Computed values

monoclinic Ru2CuOI6 (Cm) by r²SCAN+rVV10 => volume 29.9 Å³ per atom
hexagonal Co2TaAs3 (P-6m2) by r²SCAN+rVV10 => volume 14.7 Å³ per atom